Calculated properties

HfO2/SiO2 on Si0.75Ge0.25(001) pseudomorphically strained to Si, Si dangling bond (backed by two Ge and one Si) with added OH (charge 0; 0.3 Å into the amorphous SiO2 from the Si0.75Ge0.25/SiO2 interface at the channel's lower face; nearest its centre are O at 0.5 Å, H at 1.0 Å and Si at 1.3 Å) in a stack / PBEsol on HSE06 geometries (remark: atoms' shifts narrowly missed their lab check; one small model of the interface; the alloy is an ordered stand-in) / initial-state Si 2p binding energy shift due to the defect, for a single atom 1.3 Å from the defect centre 0.63 eV / initial-state Ge 2p binding energy shift due to the defect, for a single atom 2.9 Å from the defect centre -0.01 eV / initial-state O 1s binding energy shift due to the defect, for a single atom 2.9 Å from the defect centre -0.10 eV / initial-state Si 2p binding energy shift due to the defect, for a single atom 3.0 Å from the defect centre 0.06 eV / initial-state Ge 2p binding energy shift due to the defect, for a single atom 3.0 Å from the defect centre -0.03 eV / initial-state O 1s binding energy shift due to the defect, for a single atom 3.0 Å from the defect centre -0.20 eV
HfO2/SiO2 on a (110)-oriented silicon substrate, O vacancy (charge 0; 0.6 Å into the amorphous SiO2 from the SiO2/HfO2 interface nearest the channel's upper face; nearest its centre are Si at 1.5 Å, O at 2.2 Å and Hf at 2.3 Å) in a stack / PBEsol on HSE06 geometries (remark: atoms' shifts narrowly missed their lab check; one small model of the interface) / initial-state Si 2p binding energy shift due to the defect, for a single atom 1.5 Å from the defect centre -0.76 eV / initial-state O 1s binding energy shift due to the defect, for a single atom 2.2 Å from the defect centre 0.30 eV / initial-state Hf 4f binding energy shift due to the defect, for a single atom 2.3 Å from the defect centre -0.13 eV / initial-state Hf 4f binding energy shift due to the defect, for a single atom 2.4 Å from the defect centre 0.01 eV / initial-state O 1s binding energy shift due to the defect, for a single atom 2.6 Å from the defect centre -0.23 eV / defect-induced ΔEB(O 1s) (initial state, averaged over 2 atoms 2.7 Å from the defect center) -0.38 eV
ZrO2/SiO2 on a (001)-oriented silicon substrate, interstitial H (charge +1; 0.9 Å into the Si from the Si/SiO2 interface at the channel's upper face; nearest its centre are H at 0.0 Å, Si at 1.6 Å and Si at 1.6 Å) in a stack / PBEsol on HSE06 geometries (remark: atoms' shifts narrowly missed their lab check; one small model of the interface) / initial-state Si 2p core-level shift (CLS) in binding energy due to the defect for a single atom at 4.0 Å from its centre (higher in value of 2 inequivalent sites there) 0.34 eV / initial-state Si 2p binding energy shift due to the defect, for a single atom 4.1 Å from the defect centre 0.29 eV
HfO2 (monoclinic, (001) orientation) on SiO2 (amorphous), O vacancy (charge 0; 0.6 Å into the amorphous SiO2 from the interface; nearest its centre are Si at 1.3 Å, Hf at 2.1 Å and O at 2.4 Å) in a stack / PBEsol on HSE06 geometries (remark: atoms' shifts narrowly missed their lab check; one small model of the interface) / initial-state Si 2p binding energy shift due to the defect, for a single atom 3.3 Å from the defect centre 0.05 eV / initial-state Hf 4f binding energy shift due to the defect, for a single atom 3.4 Å from the defect centre -0.07 eV / initial-state Si 2p binding energy shift due to the defect, for a single atom 3.4 Å from the defect centre 0.05 eV / initial-state O 1s binding energy shift due to the defect, for a single atom 3.5 Å from the defect centre -0.06 eV